Calculated properties

* the reaction N2H4* → NH2NH* + H* on Ru(10-15) precovered with 2.4 Me-amd per nm², 1.69 nm² cell, Me-amd: N,N'-dimethylacetamidinate: r2SCAN+rVV10//rev-vdW-DF2 (remark: the same calculation in rev-vdW-DF2 missed its lab check on clean surfaces' barriers; the barrier may be too high, as the path starts above the reactants' lowest state) activation energy from the adsorbed reactant 0.86 eV, reverse reaction barrier with respect to separately adsorbed products 1.34 eV
* reactant complex of the gas-phase reaction Ru(C2H5)Cp(CO)2 + Si(OH)3(Si(OH)3) → Ru(Si(OH)3)Cp(CO)2 + Si(OH)3(CH2CH3), singlet; second reactant: a molecular model of an oxygen vacancy, which is an Si-Si bond; surface modeled: silica: PW6B95-D3(BJ)//ωB97X-D3(BJ) (remark: not checked against measurements) ΔH_298 with respect to the isolated reactants -27.7 kJ mol⁻¹
* copper (Cu) in #225, pair of substitutional Al and Co atoms on the Cu sublattice, supercell, N_sites = 108: PBEsol on rescaled r2SCAN geometries (remark: not checked against measurements; only an order of magnitude, with no vibrational entropy) log₁₀ K_pair at 100 °C (dilute-limit equilibrium ratio of pair concentration to the product of isolated-solute concentrations, all per host atom) 3.0, log₁₀ K_pair at 400 °C (dilute-limit equilibrium ratio of pair concentration to the product of isolated-solute concentrations, all per host atom) 2.3
* cleavage of the Ga–O bond by H3PO4 in water for the Ga(OH)F(H2O)-OGa(OH)2(H2O) cluster model of Ga2O3, pathway with the entering group first bound to the metal, at 1 M etchant with 3 more explicit waters: ωB97M-V/SMD//B3LYP-D4 (remark: this method missed its lab check; the change with temperature is unreliable; the metal has fewer neighbors than in many solids, so may react far more easily than its film; the metal may hold too few waters; ωB97M-V's barriers on metals are below measured ones; forms with a further bridge, which can be much lower, were left out) ΔG‡(80 °C, largest rise from reactants or any earlier minimum) 57.9 kJ mol⁻¹, log10 k (Eyring, per bond, k in s⁻¹, 80 °C, 1 M etchant) 4.3, ΔG‡(160 °C, largest rise from reactants or any earlier minimum) 58.8 kJ mol⁻¹, log10 k (Eyring, per bond, k in s⁻¹, 160 °C, 1 M etchant) 5.9
* the reaction SiH3SiHSiH3* → SiH3SiH* + SiH3* on Si-terminated TiSi(210) (axes b < c < a): harmonic transition-state theory on r2SCAN+rVV10//rev-vdW-DF2 (remark: the same calculation in rev-vdW-DF2 missed its lab check on barriers; an adsorbate has partly split) log10 of the forward rate constant in s⁻¹ at 200 °C 7.6, log10 of the forward rate constant in s⁻¹ at 300 °C 8.5, log10 of the forward rate constant in s⁻¹ at 400 °C 9.1
* C-substituted GaAlAs2 (P-4m2, 3.12% of As atoms replaced, dopant density 6.8×10²⁰ cm⁻³), ordered alloy, periodically repeated neutral dopants, lattice constants fixed at the undoped r2SCAN values, no SOC: HSE06 on r2SCAN geometries (remark: not checked against measurements) ratio of free-hole concentration to dopant concentration 1, calculated energy gap of the pure host crystal 1.825 eV
* H2 adsorbed on Al/Sc-terminated Al3Sc(111) precovered with 8.6 CH3 per nm², 1.16 nm² cell: r2SCAN+rVV10//rev-vdW-DF2 (remark: the same calculation in rev-vdW-DF2 missed its lab check on clean surfaces) adsorption energy ΔE_ads (exothermic negative) -0.06 eV
* amorphous SnO2 containing an H_i defect, averaged over samples: DD-PBE0 + transition-state theory with r2SCAN prefactors (remark: a learned potential made the glass; the activation energy is too high, to judge by measurements on In-Ga-Zn oxides) log₁₀(D / cm² s⁻¹) in charge state +1 at 100 °C -18.7, log₁₀(D / cm² s⁻¹) in charge state +1 at 200 °C -15.1, log₁₀(D / cm² s⁻¹) in charge state +1 at 300 °C -12.7, log₁₀(D / cm² s⁻¹) in charge state +1 at 400 °C -11.1
* gaseous ZrI2, name: zirconium diiodide: G0W0@ωB97X-D3(BJ)//ωB97X-D3(BJ) (remark: not checked against measurements) binding energy of occupied level 1, counted from the highest, with levels of like energy grouped 7.6 eV, binding energy of occupied level 2, counted from the highest, with levels of like energy grouped 7.9 eV, binding energy of occupied level 3, counted from the highest, with levels of like energy grouped 10.0 eV, binding energy of occupied level 4, counted from the highest, with levels of like energy grouped 10.2 eV, binding energy of occupied level 5, counted from the highest, with levels of like energy grouped 10.4 eV, binding energy of occupied level 6, counted from the highest, with levels of like energy grouped 11.6 eV
* amorphous In-Zn oxide (In:Zn = 1:1), O atom (bonded to 1 In and 3 Zn; 3.12 Å from the defect) at an O vacancy holding one H (charge +1; as H on metal; the missing O was bonded to 1 In and 2 Zn; nearest metals Zn at 1.8 Å, Zn at 1.9 Å, In at 2.4 Å, In at 3.4 Å and Zn at 3.5 Å): LAK on r2SCAN geometries (remark: such values missed their lab check; a learned potential made the glass) ¹⁷O NMR quadrupolar coupling parameter C_Q -2.21 MHz
* bixbyite indium oxide in #206, Ba_In defect, In site with S6 symmetry, charge state -1, free-carrier scattering neglected, defect concentration 1 × 10²⁰ cm⁻³, at 300 K, within the RTA: HSE06 (partly with r2SCAN force constants) + T-matrix and Boltzmann transport (remark: the same calculation in r2SCAN missed its lab check on dopants that give free carriers; the defect's scattering is probably a little low; rough, as an atom is too loosely held to be harmonic) upper cutoff frequency for 50% of the cumulative phonon thermal conductivity 1.5 THz, cutoff phonon mean free path for 50% accumulation of κ_lat 93 nm
* gallium arsenide (GaAs) in #216, As vacancy in the core of a perfect screw dislocation, Burgers vector 1/2⟨110⟩, line along ⟨110⟩, core structure: glide set, reconstructed with a double period, one defect per 16.0 Å of line: r2SCAN distance of the lowest-energy site from the dislocation core centre, charge state -1 0.7 Å, ΔV/V (Voronoi) of its most favorable site in the clean core (q = -1) 5.6 %
* H3O⁺-mediated hydrolytic cleavage of the Si–Si bond in the silicon model cluster SiH(SiH3)F-SiH3 in aqueous acid, associative pathway, 3 additional explicit waters, etchant concentration 1 mol/L: ωB97M-V/SMD//B3LYP-D4 (remark: this method missed its lab check; no saddle was found, so a constrained structure stands in for it; probably too high, as the hydronium must stay beside the bond) Gibbs energy of activation Δ‡G for TS1 measured from the isolated reactants (formation of the Si-O bond, 25 °C) 71.8 kJ mol⁻¹
* adsorbed I atom on I-precovered Ir(111), precoverage 5.8 × 10¹⁴ cm⁻², in-plane cell area 1.03 nm²: rev-vdW-DF2 (remark: this method missed its lab check on clean surfaces) adsorption energy ΔE_ads (exothermic negative) -2.38 eV, adsorption energy penalty vs. the clean surface (positive = weaker binding) 0.75 eV
* cubic yttrium oxide in #206, nearest-neighbor Si_Y–Va_O pair, charge 0, spin 1/2, on the Y site with 6 O at a mean 2.28 Å, about C1 symmetry, nucleus: Si with 2 O at 1.68 to 1.69 Å, part of the defect and with the most spin: DD-PBE0 on HSE06 geometries (remark: this charge is never the stable one; the isotropic part lacks core polarization) ²⁹Si isotropic hyperfine coupling constant 30.5 MHz, A_dip(²⁹Si) (A∥ = A_iso + 2A_dip) -47.5 MHz
* ALD surface step Ti(CH3)* + H* → Ti* + CH4* on the Si/Ti-terminated Ti5Si3(0001) slab: harmonic transition-state theory on RPBE//rev-vdW-DF2 (remark: the program warned about an electronic state; the saddle is only one stage's, and another may be higher; DFT didn't follow the whole path) lg(kf/s⁻¹) at 200 °C, site-normalised, unit coverages -2.4, lg(kf/s⁻¹) at 300 °C, site-normalised, unit coverages 0.4, lg(kf/s⁻¹) at 400 °C, site-normalised, unit coverages 2.3, log10 of the reverse rate coefficient in s⁻¹ per surface site at 300 °C, for unit coverages of the reacting species 9.4
* first transition state in the aqueous cleavage of the Ge-Ge bond of Ge(OH)3-GeH3 (a cluster model of germanium) by HF with H3O⁺, 3 further explicit waters, etchant at 1 mol/L, its parts already together, associative path; at this point: Ge-F forms and 2 H transfers: B3LYP-D4/C-PCM Ge(central)–Ge(leaving) bond length 2.434 Å, unsigned wavenumber of the imaginary mode 186 1/cm, Ge-F distance (forming bond) 2.312 Å, ∠(incoming group···central atom–leaving group) 83 degrees
* a proton bound to O at the head-to-tail 90° domain wall on (011) in polar orthorhombic (Pca21) Hf0.5Zr0.5O2, a twin that exchanges b and c, by the operation (a,c,b), cations ordered in planes that alternate along a, charge +1, defect at (0.25, 0.75, 0.75) of the non-polar parent's cell, 3-fold O site, one defect per 75 Å² of wall, wall moving with oxygen staying in its cation tetrahedron: HSE06 on r2SCAN+rVV10 geometries (remark: not checked against measurements) energy barrier for moving the defect-free domain wall over the same wall area 0.041 eV
* ReF6·HN(CH3)2 adduct preceding gas-phase protolysis to Re(N(CH3)2)F5 and HF, calculated as a doublet: ωB97X-D3(BJ) entropy difference ΔS vs. free reactants (298 K, 1 bar) -176.1 J/(mol K), overall charge on the first reactant's atoms by Hirshfeld (stockholder) partitioning -0.33 e, sum of atomic spin populations over the first reactant 1.00
* MoSi2(s) deposition via Mo(N(CH3)2)4(g) + 2 SiH3CH3(g) → MoSi2(s) + 4 CH3NCH2(g) + 5 H2(g) + 2 CH3(g): ωB97M-V with measured sublimation enthalpies and rev-vdW-DF2's formation energy of the solid (remark: this method missed its lab check) enthalpy of reaction at 298 K 4.45 eV
* interstitial O near the interface of amorphous HfO2 on amorphous In2O3, 0.3 Å into the amorphous HfO2 from interface 2, bonded to 1 Hf + 2 O at charge +2, bonded to 3 Hf at charge -2: r2SCAN (remark: one site in one model; one charge is only metastable; not converged with the cell's size; its depth differs with its charge; the same calculation in HSE06 missed its lab check) (0/-1) charge transition level above the VBM of amorphous In2O3 1.25 eV
* In-Ga-Zn oxide (amorphous, 1:3:6 metal atomic ratio), O atom (bonded to 4 Zn; 3.40 Å from the defect) at interstitial H (charge -1; as H on metal; nearest metals Zn at 1.6 Å, Zn at 1.7 Å, Zn at 2.9 Å, Zn at 3.1 Å and Zn at 3.2 Å): LAK on r2SCAN geometries (remark: such values missed their lab check; a learned potential made the glass; usually not the lowest form at this charge; includes a lasting rearrangement of the glass) ¹⁷O NMR quadrupolar coupling parameter C_Q -2.36 MHz
* ZnSe (F-43m) with I on 1.56% of the Se sites (3.4×10²⁰ cm⁻³), periodic array of neutral dopants, at the undoped r2SCAN lattice, no spin-orbit coupling: LAK on r2SCAN geometries (remark: the same calculation in HSE06 missed its lab check) calculated doping-induced change in the separation of the host-like conduction and valence band edges 0.007 eV
* antiparallel bilayer of GaSe-type AlTe sliding from AbbA BaaB to AbbA CbbC stacking, stacking sequence read from the bottom up, capital letters denote anions: rev-vdW-DF2 (remark: not checked against measurements; sensitive to the choice of valence shells) interlayer binding energy (in AbbA CbbC stacking) 15.61 meV/Å², sliding energy barrier out of the AbbA CbbC stacking 18.44 meV per unit cell, sliding barrier per area (out of AbbA CbbC stacking) 1.275 meV/Å², sliding energy barrier per cell from AbbA BaaB stacking 17.64 meV per unit cell, peak interlayer shear stress (out of AbbA CbbC stacking) 280 MPa
* O vacancy with added NH near the a-HfO2/a-SiO2 interface, z = 5.5 Å into amorphous SiO2, with z = 0 at interface 1: TASK (remark: one site in one model; shallow levels aren't counted) charge state stable throughout the band gap of amorphous HfO2 0.00 e
* amorphous Si3N4 slab terminated by NH2 (4.3 nm⁻²) and NH (4.3 nm⁻²), N atom (in a molecule with no bond to the surface; bonded to 2 C and Si; one of 2 alike) of intact adsorbed SiMe2(NMe2)2, areal coverage of 0.86 per square nanometer: HSE06 ΔSCF on r2SCAN+rVV10 geometries (remark: its lab check passed, but had no case like this; one small patch, and a learned potential made the glass; the surface is metastable, as it has a lower form) N 1s binding energy (referenced to the vacuum level of the adsorbate-free surface, calibrated to one measured line) 403.08 eV, N 1s relative binding energy (substrate line set to zero) 2.01 eV
* Ta-doped MgZnO2 (Pmc2₁), 6.25% Ta_Mg, 1.3×10²¹ cm⁻³, ordered alloy, periodic array of neutral dopants, at the undoped r2SCAN lattice, site symmetry 1, no spin-orbit coupling: HSE06 on r2SCAN geometries (remark: not checked against measurements; another form is close in energy, and other methods may prefer it) impurity potential seen by electrons 1.26 eV from EC at a crystal momentum transfer of 0.74 Å⁻¹ (rms matrix element × V_cell) 110 eV Å³
* bare α-Al2O3(0001), reaction WCl5 → WCl4* + Cl* (dissociative adsorption), in-plane supercell area of 1.37 nm²: HSE06-D3(BJ)//r2SCAN+rVV10 (remark: r2SCAN+rVV10 missed its lab check on barriers) ΔE‡ relative to the adsorbed reactants 0.13 eV, E(TS) − E(separated reactants) -3.14 eV, reverse barrier 0.35 eV
* boron nitride (BN) in #216, PKA on the N sublattice, PKA bonded to 4 B, 184-atom supercell, T = 0 K, recoil about 3° off [-1-1-1] and 3° from the direction to a bonded neighbor, impact parameter 0.1 Å with the B atom 1.6 Å ahead: r2SCAN molecular dynamics (remark: not checked against measurements) stored energy E_stored of the relaxed displacement damage from a primary knock-on atom of 106 eV 20.23 eV
* IrAl3 in #194, structure type Na3As, tensile axis ∥ [2-1-10], other σij = 0: r2SCAN Young's modulus E in the linear elastic regime 132 GPa
* bare tetragonal SrTiO3(001), SrO-ended, ordered monolayer of the sulfonic acid C8H18O3S (R-SO3H → RSO3* + H*, R = octyl, H* on a surface anion), 3.3 molecules per square nanometre, with 1 in the computational cell: BEEF-vdW on rev-vdW-DF2 geometries (remark: not checked against measurements) average reaction energy per adsorbate (uncoated surface and gas as reference, negative = favourable) -3.27 eV
* fifth intermediate in the aqueous cleavage of the Si-N bond of Si(NH2)3-N(SiH3)2 (a cluster model of silicon nitride) by HF with H3PO4, 3 further explicit waters, etchant at 1 mol/L, its parts already together, associative path; at this point: adduct: B3LYP-D4/C-PCM length of the Si–N bond to the leaving group 1.801 Å